DFT results

Crystal  Symmetry  Case  Method  Remark  Result
Ca2FeCo3Si2P2  C2, No. 5  -1.2% (001) biaxial strain  DFT-PBEsol  -  calculated bandgap 0.0 eV
LaCoBN  P4/nmm, No. 129  -  DFT-PBEsol  -  K0 178 GPa
K3H2F  Immm  at 1.5 GPa  DFT-HSE06  -  calculated direct gap Eg,dir 5.245 eV
MgZn2F6  P-31m, No. 162  -  PET-MAD-S 1.6+D3(BJ) (machine-learned potential)  -  enthalpy of formation -3.0 eV atom⁻¹
Ba3Sc2ZrO9  P-3m1, No. 164  +3% (11-20) biaxial strain  DFT-PBEsol  -  min. optical phonon freq. at Γ (imag. as negative) 66.30 cm⁻¹
In7N2P5  R3m, No. 160  -  HISS  -  calculated bandgap 0.0 eV
VReS3Se  P3m1, No. 156  lattice parameters set to WReS3Se values  vdW-DF2  doubtful: the cells may be in different spin or electronic states, so their differences needn't come from the stated change  D(E) averaged from about 0.2 eV below to about 0.2 eV above EF 0.907 states/eV per atom
SrIr2Ge2  I4/mmm, No. 139  -  DFT-PBEsol  -  ρ(300 K) 18 μΩ-cm